Computed values

amorphous In36Zn36Sn28 oxide was studied in r2SCAN+rVV10 (remark: a learned potential made the glass), where its average BEC of In equals 3.26 e, its average BEC of O equals -2.10 e, its average BEC of Sn equals 3.97 e and its average BEC of Zn equals 2.14 e.